Calculated properties

With rev-vdW-DF2, we obtain for atomic H on the mixed Al/Ru-terminated RuAl(110) surface a minimum adsorbate–surface H–Ru distance of 1.81 angstrom.
With rev-vdW-DF2, we obtain for HCHO on Ru(0001) in the presence of preadsorbed EtCp (1.9 ligands/nm²) (1.59 nm² surface supercell) a minimum adsorbate–surface H–Ru distance of 1.87 angstrom.